Within LAK on r²SCAN geometries, an H atom (neighbours Ga at 1.60 Å (which has 3 O), Zn at 1.77 Å (3 O); nearest O at 2.76 and 2.77 Å) at an O vacancy holding one H (charge -1; as H on metal; the missing O was bonded to 1 Ga and 3 Zn; nearest metals Ga at 1.7 Å, Zn at 1.8 Å, Zn at 2.1 Å, Ga at 3.7 Å and In at 3.7 Å) in a-InGaZnO₄ (low density, 4.75 g/cc) (remark: such values missed their lab check, which had only other elements; a learned potential made the glass; it may ionize in a larger cell; metals trap two of the electrons, and in HSE06 such forms are almost never as stable as charge +1) is found to have a ²H quadrupole coupling C_Q (eQV_zz/h) of 0.078 MHz and an EFG asymmetry parameter η of 0.30.